When the reaction Ru(EtCp)2 → C14H17Ru* + H* (by C-H scission; Ru(EtCp)2 = bis(ethylcyclopentadienyl)ruthenium) at a full inhibitor layer of butanal (bound by butanal → C4H7O* + ½ H2; 3.8 per nm²), less one molecule per cell, on Ru (0001), bare (1.57 nm² cell, gas at 10 Pa) is calculated with transition-state theory on optB88-vdW//r²SCAN+rVV10 (remark: not checked against measurements; assumes that the H is carried off; the inhibitors move aside, over an unknown barrier; with estimated vibrations), the log10 of the net rate per site in s⁻¹, ignoring competing reactions (150 °C) is 4.2, the log10 of the net rate per site in s⁻¹, ignoring competing reactions (250 °C) is 4.1 and the log10 of the net rate per site in s⁻¹, ignoring competing reactions (350 °C) is 3.8.

When the reaction O-H* + RuCp2 → O-Ru(C5H5)* + CpH (RuCp2 = bis(cyclopentadienyl)ruthenium) at a full inhibitor layer of trimethoxy(propyl)silane (bound by Si(nPr)(OMe)3 + H* → SiC5H13O2* + CH4O; 2.8 per nm²) on amorphous SiO2 with 4.1 OH per nm² (1.45 nm² cell, gas at 10 Pa) is calculated with transition-state theory on rev-vdW-DF2//r²SCAN+rVV10 (remark: not checked against measurements; from a constrained structure, not a true saddle; one patch of a glass that a learned potential made; the final products' energy is unknown; the slab has a lower form; with estimated vibrations), the log10 of the net rate per site in s⁻¹, ignoring competing reactions (150 °C) is -63.3, the log10 of the net rate per site in s⁻¹, ignoring competing reactions (250 °C) is -51.4 and the log10 of the net rate per site in s⁻¹, ignoring competing reactions (350 °C) is -43.2.

When the reaction MoCl5 → MoCl4* + Cl* at a full inhibitor layer of butylphosphonic acid (bound by BuPO3H2 → PC4H10O3* + ½ H2; 5.4 per nm²) on Cu (111), bare (1.48 nm² cell, gas at 10 Pa) is calculated with transition-state theory on rev-vdW-DF2//r²SCAN+rVV10 (remark: not checked against measurements; a higher saddle may lie on the way; a lower path may exist; from a constrained structure, not a true saddle; the adsorbed precursor is ionized, so this holds only at about one per cell; the inhibitors move aside, over an unknown barrier; the product can fall back, so it assumes a further step that takes 1 s; the top may be a constrained point on the way into the layer; with estimated vibrations), the log10 of the net rate per site in s⁻¹, ignoring competing reactions (250 °C) is -29.8, the log10 of the net rate per site in s⁻¹, ignoring competing reactions (400 °C) is -26.2 and the log10 of the net rate per site in s⁻¹, ignoring competing reactions (550 °C) is -23.8.

We ran transition-state theory on rev-vdW-DF2//r²SCAN+rVV10 on the reaction PhCOOH → C7H5O2* + H* (PhCOOH = benzoic acid) on amorphous Si3N4 with 4.3 NH2 and 4.3 NH per nm² (1.16 nm² cell, gas at 10 Pa) (remark: this method missed its lab check on sticking probabilities; its edge-sharing tetrahedra may be unusually reactive; no saddle was found; one patch of a glass that a learned potential made; the product can fall back, so it assumes a further step that takes 1 s; the slab has a lower form) and found that its log10 of the net rate per site in s⁻¹, ignoring competing reactions (150 °C) is -0.1, its log10 of the net rate per site in s⁻¹, ignoring competing reactions (250 °C) is -2.8, its log10 of the net rate per site in s⁻¹, ignoring competing reactions (350 °C) is -4.6 and its log10 of the net rate per site in s⁻¹, ignoring competing reactions (450 °C) is -6.0.

When the reaction [C4H7O2]* + Mo(CO)6 → [C4H7O2]Mo(CO)5* + CO at a full inhibitor layer of butanoic acid (bound by nPrCOOH + OH* → C4H7O2* + H2O; 4.5 per nm²) on amorphous Al2O3 with 7.2 OH per nm² (1.11 nm² cell, gas at 10 Pa) is calculated with transition-state theory on HSE06-D3(BJ)//r²SCAN+rVV10 (remark: not checked against measurements; one patch of a glass that a learned potential made; the slab has a lower form; with estimated vibrations), the log10 of the net rate per site in s⁻¹, ignoring competing reactions (150 °C) is -15.4, the log10 of the net rate per site in s⁻¹, ignoring competing reactions (250 °C) is -12.5 and the log10 of the net rate per site in s⁻¹, ignoring competing reactions (350 °C) is -10.5.

We ran transition-state theory on r²SCAN+rVV10 on the reaction [C4H12NSi]* + Ru(EtCp)2 → EtCp* + [C4H12NSi]Ru(EtCp)* (Ru(EtCp)2 = bis(ethylcyclopentadienyl)ruthenium) at a full inhibitor layer of bis(dimethylamino)dimethylsilane (bound by SiMe2(NMe2)2 + H* → SiC4H12N* + C2H7N; 2.3 per nm²) on hydroxylated m-ZrO$_2$($\bar{1}$11) with 4.5 × 10¹⁴ bridging OH/cm² (1.33 nm² cell, gas at 10 Pa) (remark: not checked against measurements; from a constrained structure, not a true saddle; the final products' energy is unknown; the reference layer relaxed to a lower form; with estimated vibrations) and found that its log10 of the net rate per site in s⁻¹, ignoring competing reactions (150 °C) is -63.2, its log10 of the net rate per site in s⁻¹, ignoring competing reactions (250 °C) is -51.5 and its log10 of the net rate per site in s⁻¹, ignoring competing reactions (350 °C) is -43.5.

We ran transition-state theory on optB88-vdW//r²SCAN+rVV10 on the reaction HfCl4 → HfCl3* + Cl* at a full inhibitor layer of bis(dimethylamino)dimethylsilane (bound by SiMe2(NMe2)2 → SiC4H12N* + C2H6N*; 1.3 per nm²), less one molecule per cell, on bare C54 TiSi$_2$(001) surface (1.57 nm² cell, gas at 10 Pa) (remark: not checked against measurements; its electronic state is in doubt; no saddle was found; the product can fall back, so it assumes a further step that takes 1 s; the products lie above the transition state; the slab has a lower form; with estimated vibrations) and found that its log10 of the net rate per site in s⁻¹, ignoring competing reactions (150 °C) is -2.1, its log10 of the net rate per site in s⁻¹, ignoring competing reactions (250 °C) is -1.7 and its log10 of the net rate per site in s⁻¹, ignoring competing reactions (350 °C) is -1.4.

We ran transition-state theory on optB88-vdW//r²SCAN+rVV10 on the reaction Ru(tmm)(CO)3 → Ru(tmm)(CO)2* + CO* (Ru(tmm)(CO)3 = tricarbonyl(trimethylenemethane)ruthenium) at a full inhibitor layer of trimethoxy(propyl)silane (bound by Si(nPr)(OMe)3 → SiC5H13O2* + CH3O*; 1.7 per nm²) on bare (100) face of TiN (1.78 nm² cell, gas at 10 Pa) (remark: not checked against measurements; its electronic state is in doubt; no saddle was found; the product can fall back, so it assumes a further step that takes 1 s; the products lie above the transition state; with estimated vibrations) and found that its log10 of the net rate per site in s⁻¹, ignoring competing reactions (150 °C) is -14.0, its log10 of the net rate per site in s⁻¹, ignoring competing reactions (250 °C) is -13.9 and its log10 of the net rate per site in s⁻¹, ignoring competing reactions (350 °C) is -13.9.